{"formula": "Si/Ti-terminated (131) surface of C54-type TiSi2 containing one Hf-on-Ti point defect 0.6 Å deep", "case": "unit cell with a < b < c", "xc": "rev-vdW-DF2", "height of the hafnium atom over the uppermost atoms of the pristine surface [Å]": -0.47, "Hf off-centering distance [Å]": 0.15, "distance between Hf and the closest Si atom [Å]": 2.60, "distance between Hf and the closest Ti atom [Å]": 3.16, "Bader charge on Hf [e]": 1.16, "maximum displacement of the host atoms [Å]": 0.16}